When a Ga atom (bonded to 4 O at 1.79 to 1.89 Å) (the lower in coupling of 2 such) in amorphous Ga-Zn-O with Ga:Zn = 5:1 (defect-free, quenched sample 8) is calculated with r²SCAN (remark: such values missed their lab check; a learned potential made the glass; the sign means little, as η is near 1), the ⁷¹Ga QCC (C_Q) is -19.7 MHz and the asymmetry η_Q of the quadrupole coupling tensor is 0.92.
When a Ga atom (bonded to 5 O at 1.88 to 1.99 Å) in amorphous In-Ga-O with In:Ga = 1:5 (defect-free, quenched sample 8) is calculated with r²SCAN (remark: such values missed their lab check; a learned potential made the glass), the ⁷¹Ga QCC (C_Q) is 29.2 MHz and the asymmetry η_Q of the quadrupole coupling tensor is 0.29.
When a Ga atom (bonded to 4 O; 3.29 Å from the defect) at an O vacancy holding one H (charge +1; as H on metal; the missing O was bonded to 3 Ga; nearest metals Ga at 1.9 Å, Ga at 2.2 Å, Ga at 2.2 Å, Ga at 3.2 Å and Ga at 3.4 Å) in amorphous Ga2O3 is calculated with HSE06 on r2SCAN geometries (remark: such values missed their lab check; a learned potential made the glass), the ⁷¹Ga QCC (C_Q) is 8.8 MHz.
When a Ga atom (bonded to 4 O at 1.77 to 1.91 Å) in amorphous In-Ga-O with In:Ga = 1:2 (defect-free, quenched sample 5) is calculated with r²SCAN (remark: such values missed their lab check; a learned potential made the glass), the ⁷¹Ga QCC (C_Q) is 24.5 MHz and the asymmetry η_Q of the quadrupole coupling tensor is 0.38.
We ran r²SCAN on a Ga atom (bonded to 4 O at 1.79 to 1.88 Å) in amorphous In-Ga-Zn oxide (In:Ga:Zn = 1:4:1) (defect-free, quenched sample 4) (remark: such values missed their lab check; a learned potential made the glass) and found that its ⁷¹Ga QCC (C_Q) is -19.5 MHz and its asymmetry η_Q of the quadrupole coupling tensor is 0.47.
When a Ga atom (bonded to 4 O at 1.79 to 1.91 Å) (the higher in coupling of 2 such) in amorphous Ga-Zn-O with Ga:Zn = 2:1 (defect-free, quenched sample 7) is calculated with HSE06 on r2SCAN geometries (remark: such values missed their lab check; a learned potential made the glass), the ⁷¹Ga QCC (C_Q) is 19.8 MHz.